First-principles data

Task: estimate the LAK on r²SCAN geometries result for an O atom (bonded to 2 In and 2 Zn; 2.88 Å from the defect) at interstitial H (charge -1; as H on metal; nearest metals Ga at 1.6 Å, Zn at 1.7 Å, Ga at 3.1 Å, Ga at 3.1 Å and Ga at 3.1 Å) in low-density non-crystalline InGaZnO₄ (mass density 5.53 g/cm³) (remark: such values missed their lab check; a learned potential made the glass; usually not the lowest form at this charge).
Answer: ¹⁷O quadrupolar coupling constant C_Q 1.89 MHz